DFT results

monoclinic K3Ag2AuAs2 (space group C2/m, no. 12) (+2.4% equibiaxial strain in (001), other strain components zero) was studied in PET-OMat-S (machine-learned potential), where its total energy per atom referenced to zero strain equals 4.176 meV/atom and its direction-averaged in-plane stress σip (positive for tension) equals 0.876 GPa.

Within EAM (force field), D03 Cu3Al (+1% strain along the [111] axis, no transverse cell relaxation) is found to have a total energy per atom referenced to zero strain of 1.096 meV/atom and a tension-positive uniaxial stress of 2.935 GPa.

rhombohedral Ga5Al2P3Sb4 (space group R3m, no. 160) (+1% biaxial strain parallel to (0001)) was studied in r2SCAN, where its total energy per atom referenced to zero strain equals 2.082 meV/atom and its direction-averaged in-plane stress σip (positive for tension) equals 1.391 GPa.

Within MACE-MPA-0 (machine-learned potential), tetragonal Mn2Mo3Pt2Ni3 (space group P4/mmm, no. 123) (+2% biaxial strain parallel to (110)) is found to have a total energy per atom referenced to zero strain of 8.362 meV/atom and a direction-averaged in-plane stress σip (positive for tension) of 4.604 GPa.

monoclinic In3Al3Se2Te4 (space group Cm, no. 8) (-0.5% biaxial strain parallel to (001)) was studied in r2SCAN+D3(BJ), where its total energy per atom referenced to zero strain equals 0.302 meV/atom and its direction-averaged in-plane stress σip (positive for tension) equals -0.274 GPa.

Within MACE-MPA-0 (machine-learned potential), trigonal TiCo2NiSi5 (space group P3m1, no. 156) (+0.8% strain applied along the [11-20] axis) is found to have a total energy per atom referenced to zero strain of 0.447 meV/atom and a tension-positive uniaxial stress of 1.308 GPa.

Within PET-OMat-S (machine-learned potential), monoclinic Pt2Ni3Al5 (space group P2/m, no. 10) (-2.4% strain applied along the [001] axis) is found to have a total energy per atom referenced to zero strain of 2.026 meV/atom and a tension-positive uniaxial stress of -2.070 GPa.

Within PET-MAD-S 1.6+D3(BJ) (machine-learned potential), triclinic C17H15NO4 (space group P1, no. 1) (-1% biaxial strain parallel to (001)) is found to have a total energy per atom referenced to zero strain of 0.018 meV/atom and a direction-averaged in-plane stress σip (positive for tension) of -0.091 GPa.

Within PET-OMat-S (machine-learned potential), Fe2Pd3Ni3 (space group Pm) (+0.75% biaxial strain in the (001) plane) is found to have a total energy per atom referenced to zero strain of 1.349 meV/atom and a direction-averaged in-plane stress σip (positive for tension) of 2.202 GPa.

Within MACE-MPA-0 (machine-learned potential), monoclinic Ga4Al2AsSb5 (space group C2, no. 5) (+0.5% biaxial strain parallel to (001)) is found to have a total energy per atom referenced to zero strain of 0.385 meV/atom and a direction-averaged in-plane stress σip (positive for tension) of 0.428 GPa.

Within SevenNet-l3i5 (machine-learned potential), orthorhombic Ag2Al (space group Cmmm, no. 65) (+1% strain applied along the [010] axis) (remark: doubtful: it relaxed to a cell whose proportions differ from the given one's by over 8%) is found to have a total energy per atom referenced to zero strain of 0.236 meV/atom and a tension-positive uniaxial stress of 0.439 GPa.

rhombohedral Co4CuAl5 (space group R-3m, no. 166) (+3% equibiaxial strain in (0001), other strain components zero) was studied in CHGNet 0.3.0 (machine-learned potential), where its total energy per atom referenced to zero strain equals 21.53 meV/atom and its direction-averaged in-plane stress σip (positive for tension) equals 9.262 GPa.

Within SevenNet-l3i5 (machine-learned potential), rhombohedral Ag3GeF7 (space group R3m, no. 160) (-3% strain applied along the [11-20] axis) is found to have a total energy per atom referenced to zero strain of 1.221 meV/atom and a tension-positive uniaxial stress of -0.982 GPa.

trigonal Fe7Co2 (space group P-3m1, no. 164) (+1.5% biaxial strain parallel to (0001)) was studied in EAM (force field), where its total energy per atom referenced to zero strain equals 6.048 meV/atom and its direction-averaged in-plane stress σip (positive for tension) equals 5.442 GPa.

2H-CuAlO2 (space group P63/mmc) (+1.5% biaxial strain in the (10-10) plane, other dimensions held) was studied in rigid-ion Morse (force field), where its total energy per atom referenced to zero strain equals 7.565 meV/atom and its direction-averaged in-plane stress σip (positive for tension) equals 7.827 GPa.

Within MACE-MPA-0 (machine-learned potential), tetragonal CsCuBr3 (space group I4/mmm, no. 139) (+0.8% strain applied along the [001] axis) is found to have a total energy per atom referenced to zero strain of 0.123 meV/atom and a tension-positive uniaxial stress of 0.144 GPa.

anosovite-type Ta3N5 (+3% strain along the [100] axis, no transverse cell relaxation) was studied in PBEsol, where its total energy per atom referenced to zero strain equals 13.97 meV/atom and its tension-positive uniaxial stress equals 11.73 GPa.

Within EAM (force field), hexagonal CoPd5 (space group P-6m2, no. 187) (-0.8% biaxial strain parallel to (0001)) is found to have a total energy per atom referenced to zero strain of 2.000 meV/atom and a direction-averaged in-plane stress σip (positive for tension) of -2.867 GPa.

trigonal BaZnO2 (space group P3121, no. 152) (+1% strain applied along the [0001] axis) was studied in MACE-MPA-0 (machine-learned potential), where its total energy per atom referenced to zero strain equals 0.414 meV/atom and its tension-positive uniaxial stress equals 0.751 GPa.

monoclinic In5GaAs2Sb4 (space group Cm, no. 8) (-0.5% biaxial strain parallel to (010)) was studied in optPBE-vdW, where its total energy per atom referenced to zero strain equals 0.410 meV/atom and its direction-averaged in-plane stress σip (positive for tension) equals -0.369 GPa.

tetragonal TaAg8 (space group I4/mmm, no. 139) (-0.8% biaxial strain parallel to (001)) was studied in PET-OMat-S (machine-learned potential), where its total energy per atom referenced to zero strain equals 0.039 meV/atom and its direction-averaged in-plane stress σip (positive for tension) equals -0.102 GPa.

Within r2SCAN+D3(BJ), orthorhombic GaAlS3 (space group Cmc21, no. 36) (-0.75% biaxial strain parallel to (010)) is found to have a total energy per atom referenced to zero strain of 1.469 meV/atom and a direction-averaged in-plane stress σip (positive for tension) of -1.518 GPa.

rhombohedral Mg3Hg4Se2Te5 (space group R3m, no. 160) (+0.8% strain applied along the [0001] axis) was studied in PBEsol, where its total energy per atom referenced to zero strain equals 0.307 meV/atom and its tension-positive uniaxial stress equals 0.391 GPa.

Within PBEsol, orthorhombic Ta2W3C2N3 (space group Amm2, no. 38) (-1.5% biaxial strain parallel to (010)) is found to have a total energy per atom referenced to zero strain of 13.86 meV/atom and a direction-averaged in-plane stress σip (positive for tension) of -14.24 GPa.